{"compound": "Ti3Nb on amorphous ZrO2", "method": "r²SCAN with HSE06 band edges", "remark": "a learned potential made the glass; doubtful", "Schottky barrier Φ_p [eV]": 4.12}
{"compound": "a-Al2O3/Ca3Mo interface", "method": "r²SCAN", "remark": "a learned potential made the glass; this method failed a lab check: effective work function on HfO₂", "eWF [eV]": 3.30}